hybrid DFT (HSE06) gives InAl4AsPSb3 (P1) (60% unlike-species pairs, P1 ordering) a theoretical bandgap of 1.40 eV.
rev-vdW-DF2 gives ScHSSe (Cmc21) (+2% (010) biaxial strain) a me* of 0.93 m_e.